DFT results

HSE06-D3//r²SCAN+rVV10 run on EtOH adsorbed on a free monolayer of MoS2, with one top S in 16 missing, coverage 0.72 per nm², intact (remark: not checked against measurements) finished: ΔE_ads (negative means binding) = -0.41 eV
RPBE//rev-vdW-DF2 run on CH3CH2OH adsorbed on the Ru(0001) surface with 1.9 preadsorbed Cp ligands per nm², 1.59 nm² cell (remark: the same calculation in rev-vdW-DF2 missed its lab check on clean surfaces) finished: binding energy to the surface (negative if bound) = 0.32 eV
r²SCAN+rVV10 run on SiCl4 on H-terminated Ge(111), all top-layer Ge dangling bonds capped by H, coverage 0.80 per nm², intact (remark: not checked against measurements) finished: ΔE_ads (negative means binding) = -0.27 eV
r²SCAN+rVV10 run on SiF2 adsorption on Si(100)-2×1 with a single Cl on each atom of every dimer, coverage 0.85 per nm², intact (remark: not checked against measurements; at best metastable, as a reacted form is lower in r2SCAN+rVV10) finished: ΔE_ads (negative means binding) = -0.21 eV